Simulation summary

Tl2PdCl6 in Fm-3m; r2SCAN meta-GGA; ε∞ (r2SCAN): 4.76
Al3AgS5 in P1, no. 1; r2SCAN meta-GGA; ε∞ (r2SCAN): 4.90
PaYBr8 in I-4, no. 82; r2SCAN meta-GGA; ε∞ (r2SCAN): 5.30
stannite SnMgCu2S4; r2SCAN meta-GGA; ε∞ (r2SCAN): 7.74
BaZnO4 in I-42d, no. 122; r2SCAN meta-GGA; ε∞ (r2SCAN): 3.20
WBiLuO6 in Cc, no. 9; r2SCAN meta-GGA; ε∞ (r2SCAN): 4.93
RbClO4 in I41/amd, no. 141; r2SCAN meta-GGA; ε∞ (r2SCAN): 2.21
Na3WO3F3 in R3; r2SCAN meta-GGA; ε∞ (r2SCAN): 2.39
Pa2RbCsS6 in Fm-3m, no. 225; r2SCAN meta-GGA; ε∞ (r2SCAN): 7.31
KSi2BO6 in R3, no. 146; r2SCAN meta-GGA; ε∞ (r2SCAN): 2.40
Pt3Cs2Se4 in R-3m, no. 166; r2SCAN meta-GGA; ε∞ (r2SCAN): 5.84
Cs3SbS4 in Pnma, no. 62; r2SCAN meta-GGA; ε∞ (r2SCAN): 3.57
chalcopyrite SnZnP2; r2SCAN meta-GGA; ε∞ (r2SCAN): 10.50; vs measured: electronic permittivity = 8.08 (chalcopyrite, 300 K)
Pb2BrCl3 in Pmc21; r2SCAN meta-GGA; ε∞ (r2SCAN): 4.33
RbCsPoF6 in F-43m, no. 216; r2SCAN meta-GGA; ε∞ (r2SCAN): 2.16
KRbIF2 in I4/mmm, no. 139; r2SCAN meta-GGA; ε∞ (r2SCAN): 2.56
Li3Al2H12B in C2, no. 5; r2SCAN meta-GGA; ε∞ (r2SCAN): 2.58
Ag3KS2 in C2/m, no. 12; r2SCAN meta-GGA; ε∞ (r2SCAN): 6.92
ZrMgF6 in R-3, no. 148; r2SCAN meta-GGA; ε∞ (r2SCAN): 2.12
C-type AlP3O9 in Cc; r2SCAN meta-GGA; ε∞ (r2SCAN): 2.56
BaNaAs in P63/mmc, no. 194; r2SCAN meta-GGA; ε∞ (r2SCAN): 8.15
beta-V2O5; r2SCAN meta-GGA; ε∞ (r2SCAN): 6.11; vs measured: V2O5 (Pmmn): electronic permittivity = 4
Cu2SnBr6 in P-1; r2SCAN meta-GGA; ε∞ (r2SCAN): 8.16
ZrK2As2Se6 in P-3, no. 147; r2SCAN meta-GGA; ε∞ (r2SCAN): 7.22